DFT results

Rh₄NiZn (100) in No. 12 (13.0-Å-thick slab) was studied in DFT-r2SCAN, where its surface energy equals 1.89 J/m2.

Within DFT-HSE06, Ti₄CuZn (110) in No. 123 (10.3-Å-thick slab) (remark: doubtful: it includes the strain energy of another functional's geometry) is found to have a surface energy of 2.21 J/m2.

Within GAM, the (100) surface of Cd2HgTe3 in Pmn21 (6.9 Å film) (remark: doubtful: it includes the strain energy of another functional's geometry) is found to have a surface energy of 0.17 J/m2.

Within DFT-r2SCAN, Pd₃AgTe (010) in No. 11 (4.7-Å-thick slab) is found to have a surface energy of 0.81 J/m2.

Within r²SCAN+SOC, HfTi₂AlN (110) in No. 63 (11.9-Å-thick slab) (remark: doubtful: it includes the strain energy of another functional's geometry) is found to have a surface energy of 2.45 J/m2.

The (11-20) surface of PtFeO2 in R-3m (8.3 Å film) was studied in MACE-MPA-0 (machine-learned potential), where its surface energy equals 0.85 J/m2.

BaAuO₂ (11-20) in No. 166 (6.3-Å-thick slab) was studied in DFT-r2SCAN, where its surface energy equals 0.43 J/m2.

Pt₈Sb (100) in No. 139 (8.4-Å-thick slab) was studied in DFT-HSE06 (remark: doubtful: it includes the strain energy of another functional's geometry), where its surface energy equals 1.88 J/m2.

Within DFT-r2SCAN, β-SrHN (010) (7.8-Å-thick slab) is found to have a surface energy of 0.75 J/m2.

Au₃Sn₂ (010) in No. 43 (10.4-Å-thick slab) was studied in MACE-MPA-0 (machine-learned potential), where its surface energy equals 0.39 J/m2.

The (0001) surface of Mg3V2O8 in R-3m (13.7 Å film) was studied in HSEsol (remark: doubtful: it includes the strain energy of another functional's geometry), where its surface energy equals 1.75 J/m2.

CaHgBr₂ (11-20) in No. 166 (6.2-Å-thick slab) was studied in MS-PBEl (remark: doubtful: it includes the strain energy of another functional's geometry), where its surface energy equals 0.20 J/m2.

InAl₃AsSb₃ (010) in No. 8 (8.7-Å-thick slab) was studied in PET-OMAD-S (machine-learned potential), where its surface energy equals 0.53 J/m2.

Within DFT-PBEsol, Ti₅AlSb₂ (101) in No. 140 (11.5-Å-thick slab) is found to have a surface energy of 1.78 J/m2.

Within BEEF-vdW, RuNi₄ (010) in No. 71 (5.3-Å-thick slab) (remark: doubtful: it includes the strain energy of another functional's geometry) is found to have a surface energy of 2.32 J/m2.

UAsS (100) in No. 129 (9.5-Å-thick slab) was studied in rVV10 (remark: doubtful: the cell isn't fully relaxed), where its surface energy equals 1.25 J/m2.

Sc₂InN₃ (010) in No. 15 (9.6-Å-thick slab) was studied in GAM (remark: doubtful: it includes the strain energy of another functional's geometry), where its surface energy equals 1.69 J/m2.

The (11-20) surface of Zr4InSiC2 in P-6m2 (5.0 Å film) was studied in DFT-PBEsol, where its surface energy equals 2.17 J/m2.

Within DFT-HSE06, KRhTe₂ (11-20) in No. 160 (8.2-Å-thick slab) (remark: doubtful: it includes the strain energy of another functional's geometry) is found to have a surface energy of 0.52 J/m2.

NiAu₂Sb₆ (11-20) in No. 162 (10.2-Å-thick slab) was studied in DFT-PBEsol, where its surface energy equals 0.68 J/m2.

Ta₂Rh₃ (100) in No. 43 (9.4-Å-thick slab) was studied in vdW-DF-cx (remark: doubtful: it includes the strain energy of another functional's geometry), where its surface energy equals 2.85 J/m2.

The (110) surface of RuCo4Si5 in P4/mmm (8.0 Å film) was studied in DFT-HSE06 (remark: doubtful: it includes the strain energy of another functional's geometry), where its surface energy equals 1.09 J/m2.

Within DFT-PBEsol, a (010)-oriented surface of dihafnium nitride (Hf₂N) in No. 58 (5.4-Å-thick slab) is found to have a surface energy of 2.70 J/m2.

MgCdZnTe₃ (100) in No. 44 (8.9-Å-thick slab) was studied in DFT (LDA) (remark: doubtful: it includes the strain energy of another functional's geometry), where its surface energy equals 0.38 J/m2.